Task: estimate the HSE06 result for In2 Rh1 Y1 (space group Cmcm, #63).
Answer: softest optical mode frequency at q = 0 (negative if unstable) 82.55 1/cm

Q: What does MACE-MPA-0 (machine-learned potential) give for Ge4 Ni2 Pt1 (space group R-3m, #166)?
A: The softest optical mode frequency at q = 0 (negative if unstable) is 66.64 1/cm.

Q: What does r2SCAN+rVV10 give for Ge1 Sc1 Se3 (space group Cmc21, #36) (ε_biax = +1% in the (010) plane, all other strains zero)?
A: The softest optical mode frequency at q = 0 (negative if unstable) is 17.39 1/cm.

Q: What does PBEsol give for SrMgZn (space group P4/nmm)?
A: The softest optical mode frequency at q = 0 (negative if unstable) is 79.74 1/cm.

Q: What does r²SCAN give for Mg8SeSTe6 (space group Pm) (+2% uniaxial strain along [010], other dimensions held)?
A: The softest optical mode frequency at q = 0 (negative if unstable) is 45.65 1/cm.

Q: What does PBEsol give for L21 NbRu2Al (-0.8% uniaxial strain parallel to [001])?
A: The softest optical mode frequency at q = 0 (negative if unstable) is 203.4 1/cm.

Task: estimate the PBEsol result for Nb3 W5 (space group I-4m2, #119).
Answer: softest optical mode frequency at q = 0 (negative if unstable) 127.1 1/cm, phonon-induced electrical resistivity parallel to the basal plane at room temperature 4.145 uOhm cm, phonon resistivity ρph parallel to c at room temperature 5.357 uOhm cm, EPC constant λ 0.216 and electron mean free path (EMFP) at room temperature 19.71 nm

Task: estimate the r²SCAN result for L1₂-ordered Pt3Ag (+1% uniaxial strain parallel to [110]).
Answer: softest optical mode frequency at q = 0 (negative if unstable) 116.5 1/cm

Q: What does rev-vdW-DF2 give for Mo1 Re1 S3 Te1 (space group P3m1, #156)?
A: The softest optical mode frequency at q = 0 (negative if unstable) is 20.20 1/cm.

Task: estimate the PBEsol result for Hf2 Mo1 Pt1 (space group Fm-3m, #225).
Answer: softest optical mode frequency at q = 0 (negative if unstable) 135.5 1/cm

Q: What does PET-OMAD-S (machine-learned potential) give for Al1 Mo2 N4 V1 (space group P3m1, #156)?
A: The softest optical mode frequency at q = 0 (negative if unstable) is 79.38 1/cm.

Task: estimate the r2SCAN+D3(BJ) result for Ag1 C1 N1 O1 (space group P21/m, #11) (under biaxial strain of -1% in the (001) plane).
Answer: softest optical mode frequency at q = 0 (negative if unstable) 29.26 1/cm